{"compound": "4H-SiC", "space_group": "P63mc", "system": "P on Si's site next to vanadium (V, which isn't a vacancy) on Si's site, 4H polytype, charge +1, spin 1/2, on the quasi-cubic site of Si and the quasi-cubic site of Si, about C1 symmetry, nucleus: V with 4 C at 1.95 to 2.00 Å, part of the defect and with the most spin", "method": "HSE06", "remark": "transition-metal guests' couplings missed their lab check; the orbital term is left out, and may be large", "Fermi contact contribution to the ⁵¹V hyperfine coupling [MHz]": -60.9, "vanadium-51 axial hyperfine parameter b (with A∥ = a + 2b) [MHz]": -81.8}
{"compound": "Ge (germanium)", "system": "substitutional vanadium dopant, at the measured lattice, charge -1, spin 1, about Td symmetry, nucleus: V with 4 Ge at 2.46 to 2.47 Å, part of the defect and with the most spin", "method": "HSE06", "remark": "transition-metal guests' couplings missed their lab check; the orbital term is left out, and may be large", "Fermi contact contribution to the ⁵¹V hyperfine coupling [MHz]": -40.1, "vanadium-51 axial hyperfine parameter b (with A∥ = a + 2b) [MHz]": 0.00}